Calculated properties

At the r2SCAN+rVV10 level, a free-standing (010) film of 10 cation layers cut from β (C2/m) Ga2O3 (indexed on a 12.2 × 3.0 × 5.8 Å cell, with 2 × (3 O replaced by 2 N) on each face per 69 Å² cell) (remark: not checked against measurements; it may have no barrier to the lower form; only metastable) shows an average bond length of 3-fold coordinated N at the surface with the lower vacuum level of 1.88 Å, an average Bader charge Q_B of nitrogen with 3 neighbouring cations at the face where the vacuum level is lower of -1.52 e, an average bond length of 4-fold coordinated N at the surface with the lower vacuum level of 1.99 Å, an average Bader charge Q_B of nitrogen with 4 neighbouring cations at the face where the vacuum level is lower of -1.58 e, an average bond length of 2-fold coordinated O at the surface with the lower vacuum level of 1.80 Å and an average Bader charge Q_B of oxygen with 2 neighbouring cations at the face where the vacuum level is lower of -1.20 e.
At the PBEsol on r2SCAN+rVV10 geometries level, a free-standing (011) film of 8 cation layers cut from polar orthorhombic (Pca21) HfO2 (polar axis c, with 2 × (F⁻ added on the positive face and O replaced by F on the negative face) per 37 Å² cell) (remark: not checked against measurements; includes the effect of the field from its faces' net charge; the bare film is only metastable; it may have no barrier to the lower form; only metastable) shows a ΔE per added surface charge pair vs. the bare slab (HF consumed, H₂O released, ΔE < 0 is favorable) of -2.324 eV.
According to HSE06, Zr-site Sr adjacent to O-site F in baddeleyite (zirconium oxide) (charge 0, spin 1/2, on the O site with 3 Zr at a mean 2.09 Å, about C1 symmetry, nucleus: O with 1 O at 2.09 Å and 4 Zr at 2.21 to 2.44 Å, 2.09 Å from the atom with the most spin) (remark: this charge is never the stable one) has a ¹⁷O HFC principal value A_ii (lowest in magnitude) of -10.9 MHz, a principal component of A(¹⁷O) with the second-largest magnitude of -12.0 MHz, a ¹⁷O HFC principal value A_ii (greatest in magnitude) of -213 MHz and an A_iso^core(¹⁷O) of 57.8 MHz.
According to DD-r2SCAN, Si-site vanadium in sinoite (disilicon dinitride oxide) (spin state with total moment 0 μB for defect charge +1 and 1 μB for defect charge 0) has an ε(+/0) − E_v of 2.07 eV and an E_c − ε(+/0) of 5.97 eV.